DFT results

Formula; Space group; Case; measured; Method; Remark; Result
tetragonal ordered Ta₀.₅Nb₀.₅Mo₃; P4/mmm; Cr_Nb, substitution level 1/4; -; r2SCAN+rVV10; -; ΔE_sub 1.03 eV
monoclinic LaIrO₅; C2/c; -; -; SevenNet-l3i5 (machine-learned potential); -; compression modulus 113 GPa
tetragonal RaHN; I4mm; C_N, substitution level 1/8; -; SCAN+rVV10; doubtful: it includes the strain energy of another functional's geometry; ΔE_sub 3.48 eV
LaPtGe3; I4mm; -; -; DFT-PBEsol; -; "cell parameter a 4.494 angstrom; unit-cell parameter c 9.835 angstrom"
orthorhombic La₂Ru₅Si₄; Fmmm; neutral Siᵢ, 33-atom simulation cell; -; SG4; doubtful: the average over energy may be far from the value at the Fermi level itself, and can even change the other way; density of states N(E) averaged over approximately E_F ± 0.4 eV 0.374 states/eV per atom
hexagonal LaZnAsN; P6₃mc; (112̄0) slab, 10.0 Å thick; -; hybrid DFT (HSE06); -; vacuum work function 4.32 eV
tetragonal TaW₂Mo₅; I4/mmm; neutral Va_W, 32-atom simulation cell; -; DFT-PBEsol; -; density of states N(E) averaged over approximately E_F ± 0.4 eV 0.602 states/eV per atom
Rb2NaAsF6; Fm-3m; neutral Na vacancy, 40-atom cell; -; DFT (LDA); -; "M_tot per cell 1 Bohr magnetons; maximum local spin moment 0.111 Bohr magnetons"
WZ InP; -; Li_In, substitution level 1/18; -; WC; doubtful: it includes the strain energy of another functional's geometry; ΔE_sub 1.39 eV
tetragonal Hf₂RhAu₃; P4mm; -; -; DFT-PBEsol; -; density of states N(E) averaged over approximately E_F ± 0.4 eV 0.444 states/eV per atom
tetragonal La₂IrRhB₂N₂; P4̄m2; (001) slab, 7.5 Å thick; -; hybrid DFT (HSE06); doubtful: it includes the strain energy of another functional's geometry; E_surf 0.98 J/m2
NbMoB; P21/m; -; -; DFT (r2SCAN); -; mean atomic volume 12.9 Å³ per atom
tetragonal Ca₂MgCu₄; I4/mcm; Cd_Mg, substitution level 1/4; -; DFT (r2SCAN); -; density of states N(E) averaged over approximately E_F ± 0.4 eV 0.443 states/eV per atom
orthorhombic In₂AlSb₃; Pmmn; -; -; DFT-PBEsol; -; formation energy 0.01 eV/atom
VPd9Zn2; P4/mmm; neutral V vacancy, 48-atom cell; -; DFT (r2SCAN); -; "average nearest-neighbor outward relaxation at the defect site 0.022 angstrom; displacement d_max of the most displaced host atom 0.050 angstrom"
tetragonal Rb₂K₂OBr₂; I4/mmm; (001) slab, 8.6 Å thick; -; r2SCAN+D4; -; E_surf 0.11 J/m2
β-TaNO; P21/c; Te substituting for Ta, 12.5% Te; undoped TaNO (P21/c): band gap = 2.4 eV (powder, metal-loaded photocatalyst); hybrid DFT (HSE06); -; "calculated largest energy gap near the Fermi level 1.616 eV; calculated gap between the highest occupied and lowest unoccupied levels 0.000 eV"
BaYb₂NiO₅; -; (100)-oriented film, around 7 Å in thickness; -; hybrid DFT (HSE06); "doubtful: the run may have ended in a false, metastable or unconverged electronic or spin state; 4f moments left out"; magnetic moment 0.11 μ_B/atom
orthorhombic UPd₂Si₂; Fmmm; Pt_Pd, substitution level 1/12; -; DFT-PBEsol; -; "density of states N(E) averaged over approximately E_F ± 0.4 eV 1.485 states/eV per atom; M_tot per cell 0.000 Bohr magnetons; maximum local spin moment 1.859 Bohr magnetons"
tetragonal BaCo₂Ge₂; I4/mmm; (100) slab, 5.9 Å thick; -; DFT (r2SCAN); doubtful: it includes the strain energy of another functional's geometry; E_surf 1.19 J/m2
SrZrPdTe3; P21/m; (010) surface, 6.2 Å film; -; DFT (LDA); doubtful: it includes the strain energy of another functional's geometry; E_surf 0.83 J/m2
tetragonal AgCu₂I₄; I4̄; Te_I, substitution level 1/20; -; DFT (r2SCAN); -; ΔE_sub 1.12 eV
scheelite LuVO₄; -; (101) slab, 13.5 Å thick; -; HISS; -; EA 2.48 eV
Ti3Ag; P4/nmm; Cd substituting for Ag, 1 in 8; -; hybrid DFT (HSE06); -; density of states N(E) averaged over approximately E_F ± 0.4 eV 0.767 states/eV per atom